Crystal	Symmetry	System	Functional	Remark	Result
Al4 Ga1 N2 P3	No. 119	Pb_Al defect (site 1 of 2), on 1 of 20 sublattice sites	PBEsol	-	M_tot per cell 0.926 μ_B; largest on-site spin moment 0.116 μ_B
VNb4O12	P1	Hf substituting for Nb (site 2 of 4), 1 in 8	r²SCAN+D3(BJ)-ATM	-	M_tot per cell 1 μ_B; largest on-site spin moment 0.790 μ_B
Li3BiO4	P2/c	F substituting for O (6-fold site), 12.5% F	r2SCAN	-	M_tot per cell 0.985 μ_B; largest on-site spin moment 0.235 μ_B
Cu2ZnSnS4	I-4	Pd substituting for Zn, 1 in 4	HSE06	doubtful	M_tot per cell 0.000 μ_B
Ag1 F4 Rh1	No. 14	neutral V_Rh defect, 24-atom supercell	PBEsol	doubtful: the moment doesn't fit the electron count, so bands are partly filled on this k-mesh	M_tot per cell 0.890 μ_B; largest on-site spin moment 0.349 μ_B
Sr2CuB2O6	P21/c	neutral Cu-on-Sr antisite, 44-atom cell	PBEsol	doubtful: the moment doesn't fit the electron count, so bands are partly filled on this k-mesh	M_tot per cell 4.486 μ_B; largest on-site spin moment 0.578 μ_B
Ge2 O8 Sc1 Ta1	No. 119	neutral Hᵢ defect, 24-atom supercell	r²SCAN+rVV10	-	M_tot per cell 1 μ_B
Al6 As5 P1	No. 8	neutral Al_As defect (site 2 of 3), 36-atom supercell	PBEsol	doubtful	M_tot per cell 0.331 μ_B; largest on-site spin moment 0.026 μ_B